DFT results

Y6P5As [C2/m], (010) surface, 17.9 Å film / HSEsol / DOS near E_F (about ±0.2 eV) 0.097 states/eV per atom
monoclinic Ti4CoAl3 intermetallic [Cm], (010) facet, 7.5 Å film / rev-vdW-DF2 / DOS near E_F (about ±0.2 eV) 1.135 states/eV per atom
Nb2WSi2 [P4/mbm], (100) surface, 9.8 Å film / WC / DOS near E_F (about ±0.2 eV) 0.547 states/eV per atom
rhombohedral Ti3Mo3Al2 intermetallic [R32], (10-10) facet, 8.1 Å film / r2SCAN+SOC / DOS near E_F (about ±0.2 eV) 0.928 states/eV per atom